Calculations on LuCuCoP$_{2}$ (100) (space group I$\bar{4}$m2) (7.5 Å thick film) with r²SCAN yield a surface energy γ of 1.57 J m-2.
Calculations on the (10-10) surface of Ti3Cu4Ge2 (space group P-62m) (10.6 Å film) with r²SCAN yield a surface energy γ of 2.03 J m-2.
Calculations on BaLa$_{2}$Co (11$\bar{2}$0) (space group P$\bar{3}$m1) (4.1 Å thick film) with MACE-MPA-0 (machine-learned potential) yield a surface energy γ of 0.57 J m-2.
With r2SCAN+D3(BJ), we obtain for Cs$_{3}$NaTe$_{4}$ (010) (space group Immm) (9.7 Å thick film) a surface energy γ of 0.40 J m-2.